Within rev-vdW-DF2, the decomposition of surface-bound CH3CH2CH2CH2 to surface-bound CH3CH2CHCH2 and hydrogen adatom on Ru(10-15) (remark: not checked against measurements) is found to have a reaction energy (each species adsorbed separately) of -0.64 eV.

Within RPBE//rev-vdW-DF2, decomposition of adsorbed CHCHCC to adsorbed C2H2 and adsorbed C2 on the Mo(110) surface (remark: not checked against measurements) is found to have a reaction energy (each species adsorbed separately) of -1.10 eV.